[MACE-MPA-0 (machine-learned potential)] AuNb (Pm-3m): mixing energy relative to Nb and Au in the Im-3m structure = 111.3 meV/atom